Computed values

* SiC in P-6m2, -2% uniaxial strain along [1-100]: r²SCAN+rVV10 lowest optical phonon at the zone centre (negative if imaginary) 58.60 cm⁻¹
* tantalum niobium carbide TaNbC₂ in #166: PBEsol lowest optical phonon at the zone centre (negative if imaginary) 106.7 cm⁻¹
* rock-salt ZnO in Fm-3m, -1% biaxial strain in the (001) plane: LDA lowest optical phonon at the zone centre (negative if imaginary) 195.6 cm⁻¹
* SeTeZn₂ in #156: r2SCAN lowest optical phonon at the zone centre (negative if imaginary) 47.98 cm⁻¹
* MgZnSe2 in P3m1: PBE lowest optical phonon at the zone centre (negative if imaginary) 50.74 cm⁻¹, mean electronic relative permittivity 5.869, long-wavelength refractive index (mean over directions) 2.423
* magnesium zinc oxide MgZnO₂ in #166, +1% uniaxial deformation along [11-20]: MACE-MPA-0 (machine-learned potential) lowest optical phonon at the zone centre (negative if imaginary) 101.5 cm⁻¹
* CuPt-ordered AsGa₂P in #160, +2% biaxial strain parallel to (0001), zero out-of-plane strain: GFN1-xTB (tight binding) lowest optical phonon at the zone centre (negative if imaginary) 60.72 cm⁻¹
* magnesium zinc chloride MgZnCl₄ in #12, ε_biax = -1.6% in the (100) plane: PBE+D3(BJ) lowest optical phonon at the zone centre (negative if imaginary) 92.12 cm⁻¹
* lead selenide, two-dimensional (2D) nanosheet: r2SCAN lowest optical phonon at the zone centre (negative if imaginary) 15.53 cm⁻¹
* zirconium hafnium nitride Zr₃Hf₃N₈ in #44: PET-MAD-S 1.6 (machine-learned potential) lowest optical phonon at the zone centre (negative if imaginary) 78.53 cm⁻¹
* indium gallium nitride InGaN₂ in #156, P = 9 GPa: WC lowest optical phonon at the zone centre (negative if imaginary) 98.90 cm⁻¹
* intermetallic KPdIn in #216: SevenNet-0 (machine-learned potential) lowest optical phonon at the zone centre (negative if imaginary) 87.73 cm⁻¹
* lithium barium phosphide LiBaP in #189, +2.4% biaxial strain parallel to (0001), zero out-of-plane strain: MACE-MPA-0 (machine-learned potential) lowest optical phonon at the zone centre (negative if imaginary) 47.25 cm⁻¹
* GeS₁₂Si₂Sn₃ in #3, P = 2.5 GPa: r2SCAN lowest optical phonon at the zone centre (negative if imaginary) 28.68 cm⁻¹, mean electronic relative permittivity 6.309, long-wavelength refractive index (mean over directions) 2.512
* intermetallic NbCu in #187: SevenNet-0 (machine-learned potential) lowest optical phonon at the zone centre (negative if imaginary) 83.93 cm⁻¹
* BAl3As3Sb in Ima2: SevenNet-0 (machine-learned potential) lowest optical phonon at the zone centre (negative if imaginary) 62.45 cm⁻¹
* platinum disulfide in #164, ε_biax = -1.6% in the (0001) plane: LDA lowest optical phonon at the zone centre (negative if imaginary) 302.3 cm⁻¹
* intermetallic Fe₄Co₃Ni in #139: PBE lowest optical phonon at the zone centre (negative if imaginary) 113.2 cm⁻¹
* hcp lithium in #194, ε_biax = +1.2% in the (11-20) plane: optB88-vdW lowest optical phonon at the zone centre (negative if imaginary) 116.1 cm⁻¹
* silver bifluoride in #166: PBE (remark: doubtful) lowest optical phonon at the zone centre (negative if imaginary) 83.56 cm⁻¹
* indium monosulfide, two-dimensional (2D) nanosheet: PET-MAD-S 1.6 (machine-learned potential) lowest optical phonon at the zone centre (negative if imaginary) 38.96 cm⁻¹
* ReS₃SeW in #156: optB88-vdW lowest optical phonon at the zone centre (negative if imaginary) 25.16 cm⁻¹
* Ge₄SiSn in #156, ε_biax = -0.75% in the (11-20) plane: MACE-MPA-0 (machine-learned potential) lowest optical phonon at the zone centre (negative if imaginary) 51.39 cm⁻¹
* sodium octafluoroprotactinate(V) in #139, +2.4% uniaxial deformation along [001]: r2SCAN lowest optical phonon at the zone centre (negative if imaginary) 44.87 cm⁻¹, mean electronic relative permittivity 2.176, long-wavelength refractive index (mean over directions) 1.475, birefringence (extraordinary less ordinary index) -0.009
* Sr2ZrSnO6 in I4/m: rigid-ion Morse (force field) lowest optical phonon at the zone centre (negative if imaginary) -45.16 cm⁻¹
* TaMoSe4, sheet, +3% uniaxial strain in its plane, at right angles to a shortest lattice vector: PET-MAD-S 1.6 (machine-learned potential) lowest optical phonon at the zone centre (negative if imaginary) 91.62 cm⁻¹
* hexagonal cadmium sulfide: PBE+D3(BJ) lowest optical phonon at the zone centre (negative if imaginary) 31.55 cm⁻¹
* barium strontium zirconium oxide Ba₂SrZr₃O₉ in #164: SevenNet-l3i5 (machine-learned potential) lowest optical phonon at the zone centre (negative if imaginary) -99.47 cm⁻¹
* WMoO6 in Pm, +1.2% uniaxial strain along [010]: rVV10 lowest optical phonon at the zone centre (negative if imaginary) 81.13 cm⁻¹
* hafnium tin oxide HfSnO₄ in #59: PBEsol lowest optical phonon at the zone centre (negative if imaginary) -68.91 cm⁻¹, mean electronic relative permittivity 5.228, long-wavelength refractive index (mean over directions) 2.287
* CuScF4 in R-3m: SevenNet-0 (machine-learned potential) lowest optical phonon at the zone centre (negative if imaginary) -41.72 cm⁻¹
* PtCoNiSi6 in Imm2: PET-OMat-S (machine-learned potential) lowest optical phonon at the zone centre (negative if imaginary) 95.07 cm⁻¹